Relaxed structures from a DFT study of the gas-phase oxidative addition NbCp(CO)3 + H2O → NbHCp(OH)(CO)3

They can include metastable forms and fragments. Learned potentials proposed many of the starting structures.

A free molecule (8 C, 7 H, 1 Nb and 4 O atoms, singlet), relaxed in ωB97X-D3(BJ):
20
pbc="F F F"
Nb 0.187 -0.386 -0.421
C -1.285 1.385 0.228
H -1.904 1.917 -0.494
C 0.059 1.723 0.601
H 0.627 2.579 0.243
C 0.472 0.789 1.597
H 1.417 0.799 2.136
C -0.625 -0.103 1.839
H -0.638 -0.922 2.557
C -1.701 0.282 1.012
H -2.645 -0.251 0.91
C -0.087 0.616 -2.286
O -0.144 1.152 -3.289
C 2.177 0.216 -0.582
O 3.27 0.539 -0.724
C 0.92 -2.266 0.491
O 1.295 -3.257 0.883
H 1.199 -1.145 -1.7
O -1.175 -1.818 -1.038
H -1.419 -1.852 -1.965

The reactants' complex (8 C, 7 H, 1 Nb and 4 O atoms, singlet), relaxed in ωB97X-D3(BJ):
20
pbc="F F F"
Nb 0.341 -0.148 -0.286
C -1.701 -0.767 0.857
H -1.96 -1.815 1.01
C -0.934 0.044 1.732
H -0.516 -0.264 2.69
C -0.842 1.352 1.152
H -0.345 2.216 1.593
C -1.555 1.336 -0.075
H -1.683 2.176 -0.757
C -2.067 0.025 -0.264
H -2.656 -0.312 -1.116
C 0.066 -0.929 -2.167
O -0.073 -1.368 -3.224
C 1.422 1.06 -1.571
O 1.967 1.761 -2.308
C 1.189 -2.037 -0.25
O 1.6 -3.115 -0.228
O 2.2 0.308 1.115
H 2.825 0.946 0.749
H 2.722 -0.47 1.35

A free molecule (8 C, 7 H, 1 Nb and 4 O atoms, singlet), relaxed in ωB97X-D3(BJ):
20
pbc="F F F"
Nb 0.172 -0.379 -0.434
C -1.367 1.365 0.197
H -1.951 1.911 -0.542
C -0.058 1.706 0.652
H 0.514 2.582 0.352
C 0.318 0.743 1.638
H 1.234 0.747 2.227
C -0.763 -0.177 1.775
H -0.803 -1.023 2.46
C -1.795 0.206 0.886
H -2.744 -0.306 0.749
C -0.308 0.687 -2.288
O -0.538 1.148 -3.299
C 2.248 0.369 -0.518
O 3.32 0.745 -0.571
C 0.84 -2.159 0.657
O 1.19 -3.128 1.131
H -1.18 -1.449 -0.947
O 1.122 -1.467 -1.859
H 0.549 -2.121 -2.267
